Computed values

r2SCAN+rVV10 predicts that the reaction Si-N + H2 → Si-H + H-N of one molecule with one Si-N bond in hydrogenated amorphous silicon carbonitride (SiCN:H) with 21% H (modelled as Si46N32C26H28) (at one 1.74 Å bond picked as typical, with the attacked Si bonded to 2 N and 2 C, and the leaving N to 3 Si at angles of 90° and 129° to the bond, in the product) (remark: the glass is a bond-switching model; other bonds change too; the attacked bond doesn't fully break) has a Si···N separation of the attacked centre and the leaving atom of 1.90 Å, a Si···H separation of the attacked centre and the guest molecule's attacking atom of 1.63 Å, a H–H separation between the attacking and transferring atoms of the molecule of 1.86 Å and a leaving N–transferred H separation of 1.03 Å.